First-principles data

Within vdW-DF3-opt2, the (11-20) facet of barium titanium fluoride BaTiF6 (R-3m, #166) (14.8 Å film) (remark: doubtful: it includes the strain energy of another functional's geometry) is found to have a surface energy of 0.3 J/m2.
Within MS0, the (10-10) facet of magnesium iridium germanide MgIrGe (P-62m, #189) (22.8 Å film) (remark: doubtful: it includes the strain energy of another functional's geometry) is found to have a surface energy of 1.8 J/m2.